* LiBC (P63/mmc), carriers: holes, per-atom: 0.1: DFT (r2SCAN) superconducting critical temperature T_c at a hole concentration of 0.1 per atom in r2SCAN 45.2 K, T_c (anisotropic, r2SCAN, 0.1 holes/atom) 90.4 K, r2SCAN λ_ep at a hole doping of 0.1 h⁺/atom 0.93, ω_log (r2SCAN, 0.1 holes/atom) 61.9 meV
* Li4Be2P2Se (P-3m1), carriers: holes, per-atom: 0.1: DFT (r2SCAN) superconducting critical temperature T_c at a hole concentration of 0.1 per atom in r2SCAN 7.2 K, T_c (anisotropic, r2SCAN, 0.1 holes/atom) 9.4 K, r2SCAN λ_ep at a hole doping of 0.1 h⁺/atom 0.90, ω_log (r2SCAN, 0.1 holes/atom) 9.8 meV
* zinc-blende AlP (F-43m), carriers: holes, per-atom: 0.1: DFT (r2SCAN) superconducting critical temperature T_c at a hole concentration of 0.1 per atom in r2SCAN 0.9 K, T_c (anisotropic, r2SCAN, 0.1 holes/atom) 0.9 K, r2SCAN λ_ep at a hole doping of 0.1 h⁺/atom 0.41, ω_log (r2SCAN, 0.1 holes/atom) 21.4 meV
* Si3Se (Cmcm), carriers: holes, per-atom: 0.1: DFT (r2SCAN) superconducting critical temperature T_c at a hole concentration of 0.1 per atom in r2SCAN 2.3 K, T_c (anisotropic, r2SCAN, 0.1 holes/atom) 7.3 K, r2SCAN λ_ep at a hole doping of 0.1 h⁺/atom 0.52, ω_log (r2SCAN, 0.1 holes/atom) 18.3 meV
* AlBPN (R3m), carriers: holes, per-atom: 0.1: DFT (r2SCAN) superconducting critical temperature T_c at a hole concentration of 0.1 per atom in r2SCAN 3.6 K, T_c (anisotropic, r2SCAN, 0.1 holes/atom) 3.5 K, r2SCAN λ_ep at a hole doping of 0.1 h⁺/atom 0.45, ω_log (r2SCAN, 0.1 holes/atom) 45.7 meV
* CdZnSiTe4 (I-4), carriers: holes, per-atom: 0.1: DFT (r2SCAN) superconducting critical temperature T_c at a hole concentration of 0.1 per atom in r2SCAN 0.0 K, T_c (anisotropic, r2SCAN, 0.1 holes/atom) 0.0 K, r2SCAN λ_ep at a hole doping of 0.1 h⁺/atom 0.34, ω_log (r2SCAN, 0.1 holes/atom) 6.8 meV
* pyrite-type MgTe2, carriers: holes, per-atom: 0.1: DFT (r2SCAN) superconducting critical temperature T_c at a hole concentration of 0.1 per atom in r2SCAN 0.0 K, T_c (anisotropic, r2SCAN, 0.1 holes/atom) 0.0 K, r2SCAN λ_ep at a hole doping of 0.1 h⁺/atom 0.24, ω_log (r2SCAN, 0.1 holes/atom) 11.8 meV
* MgTe (F-43m), carriers: holes, per-atom: 0.1: DFT (r2SCAN) superconducting critical temperature T_c at a hole concentration of 0.1 per atom in r2SCAN 1.4 K, T_c (anisotropic, r2SCAN, 0.1 holes/atom) 1.4 K, r2SCAN λ_ep at a hole doping of 0.1 h⁺/atom 0.86, ω_log (r2SCAN, 0.1 holes/atom) 2.7 meV